Calculated properties

DFT-r2SCAN predicts that Sn on Si's site in 3C-SiC in F-43m has a Bader charge on Sn for defect charge state q = 0 of 1.60 e.
CCSD(T)//ωB97X-D3(BJ) gives the reaction MoF3Cl3(g) + e⁻ → MoF3Cl2⁺(g) + Cl(g) + 2e⁻ (remark: not checked against measurements; some of this molecule's thresholds have a large triples correction) a minimum energy thermochemically required for the reaction at 0 K of 11.15 eV.
PBE0-D3(BJ)//ωB97X-D3(BJ) predicts that the gas-phase dissociation InCl3(py) → InCl3 + pyridine (py: pyridine) (remark: not checked against measurements) has a D_0 of 1.40 eV.
a collision-limit estimate on ωB97M(2)//PBE0-D3(BJ) gives the gas-phase reaction La(allyl)3 → La(allyl)2 + allyl (remark: not checked against measurements) a maximum possible log10 k∞ at 200 °C, k∞ in s⁻¹ of -13.5, a maximum possible log10 k∞ at 300 °C, k∞ in s⁻¹ of -7.7 and a maximum possible log10 k∞ at 400 °C, k∞ in s⁻¹ of -3.6.
r²SCAN on PBEsol geometries predicts that oxygen atoms randomly occupying nitrogen lattice sites in TiN in Fm-3m, no. 225 (N-site fraction 24%, overall site fraction 12.0/100) has an approx. Ti share of PDOS(E_F) of 90 %, an approx. N share of PDOS(E_F) of 7 % and an approx. O share of PDOS(E_F) of 3 %.
DFT-r2SCAN predicts that an interstitial H atom (H_i) in β-Si3N4 in P6_3/m, no. 176 (net spin moment: 1 μB for charge 0, 0 μB for charge -1, metastable defect configuration for charge 0) (remark: one charge is never the lowest (negative U); such values missed their lab check) has an effective phonon frequency ħΩ for charge state 0 in the 0/-1 configuration coordinate diagram of 61 meV, a structural relaxation energy of the q = -1 state from the atomic positions of the q = 0 state of 1.71 eV, a S (q = -1, from the q = 0 geometry) of 21, an effective phonon frequency ħΩ for charge state -1 in the 0/-1 configuration coordinate diagram of 79 meV and a PL band width W(0 K) for electron capture by the 0 state of 0.83 eV.
ωB97X-D3(BJ) gives the transition state of the gas-phase protolysis Ru(CH3)Cp(CO)2 + HI → RuCpI(CO)2 + CH4 (singlet pathway) an imaginary frequency magnitude of 1241 1/cm, a Ru–H bond length (additional bond between the reactants) of 1.99 Å, a Mayer bond order of the additional Ru–H bond between the two reactants of 0.17 and a Σq_Hirshfeld (atoms of reactant 1) of 0.38 e.
rev-vdW-DF2//r²SCAN+rVV10 predicts that the reaction Zr* + 4 F* + Al(CH3)3(g) → ZrF3(CH3)(g) + AlF(CH3)2(g) at the added Zr atom (originally bonded to 6 F) on β-ZrF4(100) with one added ZrF4 unit (1.54 nm² cell) (remark: r2SCAN+rVV10 missed its lab check on which materials etch) has a ΔE_rxn per atom removed (overall reaction) of 1.57 eV.